Formula & Case & Method & Remark & Number of free electrons per dopant \\
\hline
MgZnO$_{2}$ (Pmc21) with 12.5% of the Mg sites occupied by Al (2.6×10²¹ cm⁻³) & ordered alloy, neutral dopants in a periodic supercell, undoped r2SCAN lattice parameters, without SOC & LAK on r²SCAN geometries & not checked against measurements & 1 \\
HfS$_{2}$ (P-3m1) with 1.04% Br substitution for S (3.1×10²⁰ cm⁻³) & bulk layered compound, periodic impurities in the neutral charge state, lattice vectors from r2SCAN+rVV10 before doping, SOC off & LAK on r²SCAN+rVV10 geometries & not checked against measurements & 1 \\